{"compound": "Sn₂SrZn", "space_group": "P2₁/m", "system": "(110) slab, 9.8 Å film", "method": "r2SCAN", "remark": "doubtful: the cells may differ in a second way, such as a distortion that only some of them made, so their differences needn't come from the stated change", "work function [eV]": 3.6}